Formula & System & Method & Remark & Passivation reaction energy (negative if exothermic) exchanging atoms with N2 molecules and Si (Fermi level at mid-gap of Si0.75Ge0.25) [eV] \\
\hline
a Si dangling bond (backed by three Si) with N in place of the Si near the interface of SiO2 on Si0.75Ge0.25(001) strained to Si & 0.8 Å into the Si0.75Ge0.25 from interface 2 & HISS & one site in one model; not checked against measurements & -0.08 \\